Computed values

HAs2PO6 (P21/c) by r²SCAN+rVV10 => layer thickness between outermost nuclei 4.15 Å, layer spacing in the crystal 5.78 Å, shortest contact between layers 2.99 Å
Ca2Ge7O16(201) surface (P-4b2), O termination above GeO, O, O and GeO, from the bulk band edges by r²SCAN => ionization potential 7.49 eV
nickel ultraphosphate (P21/c), O–P antisite pair, charge: 0 by r²SCAN+U (remark: ends as another defect, in which an exchanged atom lies far from the site that it was given) => energy to exchange two nearby atoms 7.50 eV
BiNiO3 (P-1), Bi and Ni on each other's sites, charge: 0 by r²SCAN+U => energy to exchange two nearby atoms 1.90 eV